Calculated properties

When the Hf_W⁰ defect (site 3 of 3) in HfW₃Al₂C₂ (P3m1) (vs. pure elements, 32 atoms/cell) is calculated with DFT (PBE) (remark: doubtful: it includes the strain energy of another functional's geometry), the E_form is -1.56 eV. We ran vdW-DF2 on the (112̄0) face of hexagonal La₂O₃ (P3̄m1) (7.8-Å-thick slab) and found that its valence band maximum below the vacuum level is 4.03 eV.